Calculations on antifluorite Li$_2$O(110) surface (11.5 Å thick film) with DFT-PBE yield an ionization potential (IP) of 4.87 eV.